Computed values

At the DFT-HSE06 level, a (010)-oriented TiPdSi surface (Pnma) (3.7-Å-thick slab) shows a work function of 4.6 eV.
According to rVV10, the P_S defect (site 2 of 6) in ScAs3S6 (P2_1/m) (on 1 of 24 sublattice sites) has a net spin moment of the cell of 1 μB and a largest spin moment on one atom of 0.383 μB.
At the DFT-r2SCAN level, MgGa3 (Pm-3m) shows a lattice constant a of 4.136 Å, a density of 5.479 g/cm³, a mean distance to the nearest neighbour of 2.925 Å and a shortest distance between two atoms of 2.925 Å.
According to DFT-HSE06, a (11-20)-oriented SrGaSiH surface (P3m1) (4.2-Å-thick slab) has an electron affinity of 2.9 eV.
According to DFT-HSE06, NiAu3 (C2/m) has a density of states within about 0.4 eV of the Fermi level of 0.317 states/eV per atom.
According to SevenNet-0 (machine-learned potential), Sr4Hf2Ti2O11 (Pm) has an energy of formation of -3.1 eV per atom.
At the DFT-PBEsol level, TiZr8 (P6/mmm) shows a calculated band gap of 0.0 eV.
At the DFT-r2SCAN level, the Pt_Ir defect in A15 Mo3Ir (on 1 of 8 sublattice sites) shows a lattice constant a of 4.969 Å, a mean distance from the doped site to its 12 nearest neighbours of 2.790 Å and a change in volume per atom of 0.144 %.
According to DFT-PBEsol, L12 TiCo3 (Pm-3m) (remark: doubtful: the cells may be in different spin or electronic states, so their differences needn't come from the stated change) has a density of states within about 0.4 eV of the Fermi level of 1.354 states/eV per atom, a spin polarisation near the Fermi level of -13.67 % and a largest spin moment on one atom of 0.265 μB.
According to MGGAC, ordered In0.2Al0.8Sb (Imm2) has a hole mass (harmonic mean over directions) of 0.284 m_e and a median energy of the optical transitions of 4.387 eV.
At the HSE03 level, a (100) film of Y5P4S (about 9 Å thick ({310} on the underlying cubic axes), with In for the outermost Y) shows a density of states within about 0.2 eV of the Fermi level of 0.205 states/eV per atom.
At the DFT-HSE06 level, Hf5ZrRu6 (Cmmm) (remark: doubtful: it includes the strain energy of another functional's geometry) shows an energy of formation of -1.0 eV per atom.
According to DFT-PBEsol, Mg3CuAl3Ge2 (P31m) has a density of states within about 0.4 eV of the Fermi level of 0.279 states/eV per atom.
According to DFT-HSE06, the V_Cd^0 defect (site 1 of 4) in Mg2Cd4Se3Te3 (Cm) (36-atom cell, chemical potentials of the pure elements) (remark: doubtful: it includes the strain energy of another functional's geometry) has a defect formation energy of 3.9 eV.
According to rev-vdW-DF2, the Cd_Al defect (10-fold site) in PdAl2 (Pnma) (on 1 of 16 sublattice sites) has a density of states within about 0.4 eV of the Fermi level of 0.184 states/eV per atom.
At the r²SCAN+SOC level, a (10-10)-oriented ScCuIn surface (P-62m) (6.3-Å-thick slab) shows a work function of 3.8 eV.
At the SOGGA level, a (110)-oriented Sc2AgGa surface (P4/mmm) (11.7-Å-thick slab) shows a density of states within about 0.2 eV of the Fermi level of 0.932 states/eV per atom.
According to MS1, the V_Co^0 defect in Ti3WCo2 (P4/mmm) (24-atom host supercell) has a density of states within about 0.4 eV of the Fermi level of 0.888 states/eV per atom.
According to PET-OMat-S (machine-learned potential), KNa2Au3C6 (C2/m) has an energy of formation of 0.2 eV per atom.
At the SevenNet-l3i5 (machine-learned potential) level, a neutral Si vacancy (site 1 of 4) in Ge5Si2 (Cm) (42-atom cell, Ge-rich) shows a defect formation energy of 1.8 eV.
At the DFT-PBEsol level, the Sn_Au^0 defect in SrAu2ZnSn (I-4m2) (25-atom cell, chemical potentials of the pure elements) shows a defect formation energy of 0.3 eV.
According to r²SCAN+rVV10, a (111)-oriented L12 titanium trialuminide surface (11.4-Å-thick slab) has a density of states within about 0.2 eV of the Fermi level of 0.343 states/eV per atom.
At the v2-sregTM level, the Ag_Mg defect in sodalite-type Mg4P6N12S (12.5% Ag-doped) shows a calculated widest gap near the Fermi level of 4.359 eV and a calculated gap between filled and empty levels of 0.000 eV.
At the HISS+SOC level, a (010)-oriented La2Fe2Al2C surface (C2/m) (10.5-Å-thick slab) shows a density of states within about 0.2 eV of the Fermi level of 0.419 states/eV per atom.